Simulation summary

With r2SCAN, quasi-harmonic to first order, we obtain for Mg4GeSi (R-3m, #166) a thermal expansion along c at 300 K by r2SCAN of 14.5 10⁻⁶/K. With r2SCAN+rVV10, quasi-harmonic to first order, we obtain for Nb3Se2 (I4/mmm, #139) a thermal expansion along c at 300 K by r2SCAN of 6.8 10⁻⁶/K.